First-principles data

θ-Al2O3 in C2/m, no. 12, aluminum–oxygen divacancy, charge 0, spin 1/2, on the Al site with 4 O at a mean 1.77 Å and the O site with 3 Al at a mean 1.83 Å, about Cs symmetry, nucleus: Al with 6 O at 1.85 to 2.04 Å, 1.89 Å from the atom with the most spin, mean of 2 alike / DFT-HSE06 (remark: the isotropic part lacks core polarization) / ²⁷Al isotropic hyperfine coupling constant -24.6 MHz / ²⁷Al anisotropic hyperfine constant b (A∥ = a + 2b) 1.23 MHz
wurtzite AlN, nitrogen-on-aluminum antisite, charge -1, spin 1/2, about Cs symmetry, nucleus: Al with 4 N at 1.89 to 1.90 Å, 5.89 Å from the atom with the most spin, mean of 2 alike / DD-PBE0 on HSE06 geometries (remark: the isotropic part lacks core polarization) / ²⁷Al isotropic hyperfine coupling constant 2.50 MHz / ²⁷Al anisotropic hyperfine constant b (A∥ = a + 2b) 0.24 MHz